cubic CaF2 [Fm-3m], Na_Ca by HSE06 => defect magnetic moment μ in the q = +1 state 2 μ_B, defect magnetic moment μ in the q = 0 state 1 μ_B, defect magnetic moment μ in the q = -1 state 0 μ_B
monoclinic ZrO2, (Mg_Zr–Ca_Zr) defect complex by HSE06 (remark: the host may rearrange around Ca_Zr–Mg_Zr(-1)) => defect magnetic moment μ in the q = -1 state 1 μ_B
monoclinic HfZrO4 [Pc], (La_Hf–La_Hf) defect complex, ordered mixed crystal by HSE06 (remark: the host may rearrange around La_Hf–La_Hf(0); La_Hf–La_Hf can rearrange into a lower defect) => defect magnetic moment μ in the q = 0 state 0 μ_B
rutile (TiO2), (Nb_Ti–Mg_Ti) defect complex by HSE06 (remark: sensitive to the host's soft mode; the host may rearrange around Mg_Ti–Nb_Ti(+1)) => defect magnetic moment μ in the q = +1 state 0 μ_B
cubic BAs [F-43m], (H_i–Be_B) defect complex by HSE06 => defect magnetic moment μ in the q = 0 state 0 μ_B, defect magnetic moment μ in the q = -2 state 0 μ_B
4H-SiC, (Si_C–Al_Si) defect complex by HSE06 (remark: Al_Si–Si_C(+4) may not be converged) => defect magnetic moment μ in the q = +4 state 1 μ_B
cubic Sc2O3 [Ia-3], (Mg_Sc–Mg_Sc) defect complex by HSE06 (remark: the host may rearrange around Mg_Sc–Mg_Sc(+1)) => defect magnetic moment μ in the q = +1 state 1 μ_B
zincblende CdTe, (V_Te–Ag_Cd) defect complex by HSE06 => defect magnetic moment μ in the q = +1 state 0 μ_B, defect magnetic moment μ in the q = -1 state 0 μ_B